First-principles data

Within GGA-PBEsol, MgZn3STe3 (#38) is found to have a formation energy of -0.5 eV/atom. CdPbGeO4 (#26) (+1.6% (100) biaxial strain) was studied in LDA, where its density of states within about 0.4 eV of the Fermi level equals 0.136 states/eV per atom. Within r²SCAN, ZnGa3Si4 (#44) (remark: doubtful: it includes the strain energy of another functional's geometry) is found to have a formation energy of 0.4 eV/atom. Rh (rhodium) (#166) was studied in PET-OMAD-S (machine-learned potential) (remark: without LO-TO splitting), where its highest zone-center phonon frequency equals 221 cm-1. cuprite cuprous oxide (under 4 GPa) was studied in GGA-PBEsol, where its computed smallest direct gap equals 0.631 eV. As measured, Cu2O (Pn-3m) at ambient pressure has a band gap of 2.1 eV (direct). CuZn3Te4 (P-43m) was studied in r²SCAN, where its lowest optical phonon at the zone centre (negative if imaginary) equals 59.16 cm⁻¹. Within GGA-PBEsol, Hf3N2 (#166) (in the Ti3N2 lattice) is found to have a resistivity from phonons at 300 K (in the basal plane) of 34.42 μΩ cm, a resistivity from phonons at 300 K (along c) of 15.81 μΩ cm, an electron-phonon coupling constant λ of 0.412 and an electrons' mean free path at 300 K of 7.701 nm. Within MS1, Si3C (#12) is found to have a computed band gap of 0.0 eV. Within r2SCAN+D3(BJ), In2Sc3P5 (#12) is found to have a volume of 19 Å³/atom. Within PET-OMAD-S (machine-learned potential), K2NiCl4 (#123) is found to have a bulk modulus of 14 GPa. Within vdW-DF3-opt1, Zr8TaW (P-1) (remark: doubtful: the cell and its end members may not have kept one structure) is found to have an energy of mixing from Zr4W and Zr4Ta in the I4/m structure of -2.222 meV/atom. Within r²SCAN, La2GaNiB2N2 (P-4m2) is found to have a formation energy of -1.0 eV/atom.